Within BLYP, AlPO4 (space group P-421m) (remark: doubtful: it includes the strain energy of another functional's geometry) is found to have an E_f of -2.11 eV per atom. Measurements on AlPO4 (phase not stated) find a formation enthalpy of -1733.8 kJ/mol (single crystal, 298 K).

Within MACE-MPA-0 (machine-learned potential), Sc5AlN6 (space group R3) (remark: doubtful) is found to have an E_f of -1.73 eV per atom.

anatase HfO2 (space group I41/amd) was studied in DFT-PBEsol (remark: doubtful: it includes the strain energy of another functional's geometry), where its E_f equals -3.63 eV per atom. When HfO2 (monoclinic, P21/c) is measured, the formation enthalpy is -1113 kJ/mol (298 K).

TaNi3Cu3Ga (space group Pmmm) was studied in MACE-MPA-0 (machine-learned potential), where its E_f equals -0.10 eV per atom.

Within rev-vdW-DF2, tetradymite-type Sb2SeTe2 is found to have an E_f of -0.19 eV per atom.

Within DFT-PBE, NiFe5Pt2 (space group Cmmm) is found to have an E_f of -0.12 eV per atom.

Sc4InN5 (space group R-3m) was studied in PET-OMat-S (machine-learned potential), where its E_f equals -1.51 eV per atom.

LiScN2Cl2 (space group P21/c) was studied in DFT-PBEsol, where its E_f equals -1.18 eV per atom.

Sr2HfTiO6 (space group P4/mmm) was studied in DFT-PBEsol (remark: doubtful: it includes the strain energy of another functional's geometry), where its E_f equals -3.28 eV per atom.

paraelectric LiNbO3 was studied in DFT-PBE (remark: doubtful: it includes the strain energy of another functional's geometry), where its E_f equals -2.56 eV per atom. When LiNbO3 (hexagonal, R3c) is measured, the formation enthalpy is -1365.2 kJ/mol (298 K).

Within DFT-PBE, SbIn2P3 (space group P-6m2) is found to have an E_f of 0.14 eV per atom.

Within DFT-r2SCAN, KYZr2O6 (space group P4/mmm) is found to have an E_f of -3.42 eV per atom.

chalcopyrite CuInSe2 was studied in DFT (LDA) (remark: doubtful: it includes the strain energy of another functional's geometry), where its E_f equals -0.41 eV per atom. When it is measured, the formation enthalpy is -200 kJ/mol.

Within DFT-PBE, Pd2Co2GeSi (space group P-6m2) (remark: not the ground state; doubtful) is found to have an E_f of -0.17 eV per atom.

Within MACE-MPA-0 (machine-learned potential), NiW3 (space group Fm-3m) is found to have an E_f of 0.26 eV per atom.

Within WC, In5N2Sb2As (space group C2) (remark: doubtful: it includes the strain energy of another functional's geometry) is found to have an E_f of 0.07 eV per atom.